Simulation summary

hexagonal AlMo4GeC2 (space group #187), -1.2% biaxial strain in the (10-10) plane
functional: hybrid DFT (HSE06)
calculated bandgap energy: 0.00 eV

rhombohedral SnVO2 (space group #166)
functional: HISS
calculated bandgap energy: 0.00 eV

monoclinic FeCaOTe (space group #11), +1% biaxial strain in the (001) plane
functional: DFT (r2SCAN)
calculated bandgap energy: 1.39 eV

monoclinic HgAg2SiSe2Te2 (space group #8), Cm order with 50% unlike pairs
functional: hybrid DFT (HSE06)
calculated bandgap energy: 0.50 eV

orthorhombic Au3SrBa (space group #38)
functional: SOGGA
calculated bandgap energy: 0.00 eV

monoclinic GeWSSe3 (space group #6)
functional: MS-B86bl
calculated bandgap energy: 0.00 eV

Fe4P5O13 (space group P-1)
functional: vdW-DF2
remark: not the ground state; doubtful: the cells may be in different spin or electronic states, so their differences needn't come from the stated change
calculated bandgap energy: 0.00 eV

orthorhombic TiZnCu2Te4 (space group #39)
functional: DFT (PBEsol)
calculated bandgap energy: 0.00 eV

orthorhombic Ag2Nb (space group #71)
functional: MS-PBEl
calculated bandgap energy: 0.00 eV

Sn3HfO8 (space group C222), on the lattice of Sn3GeO8
functional: DD-RSH-CAM
calculated bandgap energy: 6.66 eV

tetragonal Sc2Sr3O6 (space group #139), +4.5% shear strain between [100] and [001]
functional: hybrid DFT (HSE06)
calculated bandgap energy: 4.05 eV

hexagonal Cd3S2Se (space group #186)
functional: r²SCAN+SOC
calculated bandgap energy: 1.14 eV